We ran HSE06 on the Li–C complex (Li_{Ga}–C_{O}) in monoclinic gallium sesquioxide (charge +1, spin 1/2, on the Ga site with 6 O at a mean 2.00 Å and the O site with 4 Ga at a mean 2.01 Å, about Cs symmetry, nucleus: O with 1 C at 1.39 Å and 1 Ga at 1.90 Å, 1.39 Å from the atom with the most spin, mean of 2 alike) (remark: this charge is never the stable one) and found that its N_p↑ − N_p↓ in the atom's PAW sphere is 0.060 electrons.